| Compound | Symmetry | Functional | Remark | Result |
|---|---|---|---|---|
| BaB2GeO6 | #148 | r2SCAN meta-GGA | doubtful | harmonic mean of the directional hole effective masses 2.313 mₑ |
| Ga2Ge2O7 | C2/m | EV93 | - | harmonic mean of the directional hole effective masses 1.972 mₑ |
| Sr3CaS4 | #123 | DFT (PBEsol) | - | harmonic mean of the directional hole effective masses 0.491 mₑ; VRH shear modulus G 35.81 GPa; VRH Young's modulus 88.22 GPa; elastic stiffness c11 99.54 GPa; elastic stiffness c12 45.23 GPa |
| Ba4As5P7 | #1 | TASK | doubtful | harmonic mean of the directional hole effective masses 1.060 mₑ |
| Tl2Fr2IBr3 | #6 | HSE06 hybrid DFT | doubtful | harmonic mean of the directional hole effective masses 1.188 mₑ |
| K2AuCuSe2 | C2/m | r2SCAN+D3(BJ)-ATM | - | harmonic mean of the directional hole effective masses 0.400 mₑ |
| HfSn3S3Se5 | P3m1 | DFT-LDA | - | harmonic mean of the directional hole effective masses 0.730 mₑ |
| PtRb2O2 | #71 | optB86b-vdW | - | harmonic mean of the directional hole effective masses 1.515 mₑ |
| AuBa2P | #166 | DFT (PBEsol) | doubtful | harmonic mean of the directional hole effective masses 1.902 mₑ |
| HgYCsBr6 | #149 | r2SCAN+D3(BJ) | doubtful | harmonic mean of the directional hole effective masses 3.533 mₑ |
| TaBa2NO3 | #63 | DFT (PBEsol) | doubtful | harmonic mean of the directional hole effective masses 0.445 mₑ |
| CdBeGe2As4 | #82 | mBJ | - | harmonic mean of the directional hole effective masses 0.192 mₑ |